Calculated properties

When Sc/F co-substituted polar orthorhombic Hf0.5Zr0.5O2, Sc at 3.12% of the cation sublattice and F at 1.56% of the anion sublattice (stress-free, one quasi-random Zr16Hf15ScO63F cell, uniform polarization reversal through the tetragonal structure) is calculated with PBEsol (remark: the same calculation in r2SCAN+rVV10 missed its lab check; real films switch at far lower fields), the intrinsic coercive field from the maximum slope of the switching path, forward is 14.2 MV/cm and the intrinsic coercive field from the maximum slope of the switching path, backward is 13.7 MV/cm.

When GaN (wurtzite), Li content 2.08% and Hf content 4.17% of cation sites (stress-free, one quasi-random Ga45Hf2LiN48 cell, uniform polarization reversal through the layered hexagonal structure) is calculated with r2SCAN (remark: the same calculation in r2SCAN+rVV10 missed its lab check; real films switch at far lower fields), the intrinsic coercive field from the maximum slope of the switching path, forward is 34.1 MV/cm and the intrinsic coercive field from the maximum slope of the switching path, backward is 34.0 MV/cm.

When polar orthorhombic (Pca21) HfO2 with Sc on 6.25% of the cation sites and compensating vacancies on 1.56% of the O sites ((001) film at +1% biaxial strain, one quasi-random Hf30Sc2O63 cell, uniform polarization reversal with the polar and spacer layers swapping roles) is calculated with LDA (remark: the same calculation in r2SCAN+rVV10 missed its lab check; real films switch at far lower fields), the intrinsic coercive field from the maximum slope of the switching path, forward is 26.8 MV/cm and the intrinsic coercive field from the maximum slope of the switching path, backward is 26.3 MV/cm.

We ran PBEsol on AlN (wurtzite), Mg content 8.33% and Ti content 8.33% of cation sites ((0001) film at +3% biaxial strain, one quasi-random Al40Mg4Ti4N48 cell, uniform polarization reversal through the layered hexagonal structure) (remark: the same calculation in r2SCAN+rVV10 missed its lab check; real films switch at far lower fields) and found that its intrinsic coercive field from the maximum slope of the switching path, forward is 12.5 MV/cm and its intrinsic coercive field from the maximum slope of the switching path, backward is 11.6 MV/cm.

When AlN (wurtzite), Ca content 16.7% and Hf content 16.7% of cation sites ((0001) film at -1% biaxial strain, one quasi-random Al32Ca8Hf8N48 cell, uniform polarization reversal through the layered hexagonal structure) is calculated with LDA (remark: the same calculation in r2SCAN+rVV10 missed its lab check; real films switch at far lower fields), the intrinsic coercive field from the maximum slope of the switching path, forward is 30.3 MV/cm and the intrinsic coercive field from the maximum slope of the switching path, backward is 30.2 MV/cm.

When polar orthorhombic (Pca21) HfO2 with Na on 6.25% of the cation sites and compensating vacancies on 4.69% of the O sites (stress-free, one quasi-random Hf30Na2O61 cell, uniform polarization reversal through the tetragonal structure) is calculated with LDA (remark: the same calculation in r2SCAN+rVV10 missed its lab check; the tetragonal structure is distorted; real films switch at far lower fields), the intrinsic coercive field from the maximum slope of the switching path, forward is 8.7 MV/cm and the intrinsic coercive field from the maximum slope of the switching path, backward is 13.9 MV/cm.

When Hf0.5Zr0.5O2:Ce (Pca2₁, Ce on 6.25% of cation sites) ((001) film at +3% biaxial strain, one quasi-random Hf15Zr15Ce2O64 cell, uniform polarization reversal with the polar and spacer layers swapping roles) is calculated with r2SCAN (remark: the same calculation in r2SCAN+rVV10 missed its lab check; real films switch at far lower fields), the intrinsic coercive field from the maximum slope of the switching path, forward is 23.6 MV/cm and the intrinsic coercive field from the maximum slope of the switching path, backward is 36.0 MV/cm.

When vacancy-compensated Li-doped Pca2₁ HfO2, Li on 6.25% of cation sites and vacancies on 4.69% of O sites (stress-free, one quasi-random Hf30Li2O61 cell, uniform polarization reversal through the tetragonal structure) is calculated with LDA (remark: the same calculation in r2SCAN+rVV10 missed its lab check; the tetragonal structure is distorted; real films switch at far lower fields), the intrinsic coercive field from the maximum slope of the switching path, forward is 9.2 MV/cm and the intrinsic coercive field from the maximum slope of the switching path, backward is 12.8 MV/cm.

We ran PBEsol on polar orthorhombic (Pca21) ZrO2 with Sr on 6.25% of the cation sites and Mo on 6.25% of the cation sites (stress-free, one quasi-random Zr28Sr2Mo2O64 cell, uniform polarization reversal with oxygen crossing the cation planes, through Pbcm) (remark: the same calculation in r2SCAN+rVV10 missed its lab check; real films switch at far lower fields) and found that its intrinsic coercive field from the maximum slope of the switching path, forward is 14.3 MV/cm and its intrinsic coercive field from the maximum slope of the switching path, backward is 13.6 MV/cm.

When GaN (wurtzite), Mg content 8.33% and Si content 8.33% of cation sites ((0001) film at +2% biaxial strain, one quasi-random Ga40Mg4Si4N48 cell, uniform polarization reversal through the layered hexagonal structure) is calculated with LDA (remark: the same calculation in r2SCAN+rVV10 missed its lab check; real films switch at far lower fields), the intrinsic coercive field from the maximum slope of the switching path, forward is 35.9 MV/cm and the intrinsic coercive field from the maximum slope of the switching path, backward is 34.7 MV/cm.

When polar orthorhombic (Pca21) HfO2 with Si on 6.25% of the cation sites and Sn on 6.25% of the cation sites (stress-free, one quasi-random Hf28Si2Sn2O64 cell, uniform polarization reversal through the tetragonal structure) is calculated with r2SCAN (remark: the same calculation in r2SCAN+rVV10 missed its lab check; the polar phase is strongly distorted; the tetragonal structure is distorted; real films switch at far lower fields), the intrinsic coercive field from the maximum slope of the switching path, forward is 28.7 MV/cm and the intrinsic coercive field from the maximum slope of the switching path, backward is 15.2 MV/cm.

We ran r2SCAN on HfO2:Ti (Pca2₁, Ti on 6.25% of cation sites) ((001) film at 0% biaxial strain, one quasi-random Hf30Ti2O64 cell, uniform polarization reversal with the polar and spacer layers swapping roles) (remark: the same calculation in r2SCAN+rVV10 missed its lab check; real films switch at far lower fields) and found that its intrinsic coercive field from the maximum slope of the switching path, forward is 25.0 MV/cm and its intrinsic coercive field from the maximum slope of the switching path, backward is 22.5 MV/cm.

We ran PBEsol on vacancy-compensated Y-doped Pca2₁ HfO2, Y on 12.5% of cation sites and vacancies on 3.12% of O sites ((001) film at -2% biaxial strain, one quasi-random Hf28Y4O62 cell, uniform polarization reversal through the tetragonal structure) (remark: the same calculation in r2SCAN+rVV10 missed its lab check; real films switch at far lower fields) and found that its intrinsic coercive field from the maximum slope of the switching path, forward is 7.7 MV/cm and its intrinsic coercive field from the maximum slope of the switching path, backward is 3.9 MV/cm.

When vacancy-compensated Ba-doped Pca2₁ HfO2, Ba on 6.25% of cation sites and vacancies on 3.12% of O sites ((111) film at -2% biaxial strain, one quasi-random Hf30Ba2O62 cell, uniform polarization reversal with oxygen crossing the cation planes, through Pbcm) is calculated with PBEsol (remark: the same calculation in r2SCAN+rVV10 missed its lab check; real films switch at far lower fields), the intrinsic coercive field from the maximum slope of the switching path, forward is 16.2 MV/cm and the intrinsic coercive field from the maximum slope of the switching path, backward is 19.4 MV/cm.

We ran r2SCAN on Al/H co-substituted polar orthorhombic ZrO2, Al at 3.12% of the cation sublattice and H at 1.56% of the anion sublattice (stress-free, one quasi-random Zr31AlO63H cell, uniform polarization reversal with oxygen crossing the cation planes, through Pbcm) (remark: the same calculation in r2SCAN+rVV10 missed its lab check; real films switch at far lower fields) and found that its intrinsic coercive field from the maximum slope of the switching path, forward is 14.6 MV/cm and its intrinsic coercive field from the maximum slope of the switching path, backward is 13.2 MV/cm.

We ran PBEsol on La-doped polar orthorhombic HfO2 (Pca2₁) with La on 12.5% of cation sites, compensating vacancies on 3.12% of O sites, and the dopants filling adjacent cation planes normal to b in turn (stress-free, Hf28La4O62 cell, uniform polarization reversal with oxygen crossing the cation planes, through Pbcm) (remark: the same calculation in r2SCAN+rVV10 missed its lab check; includes an atom's hop to another site; real films switch at far lower fields) and found that its intrinsic coercive field from the maximum slope of the switching path, forward is 20.7 MV/cm and its intrinsic coercive field from the maximum slope of the switching path, backward is 16.0 MV/cm.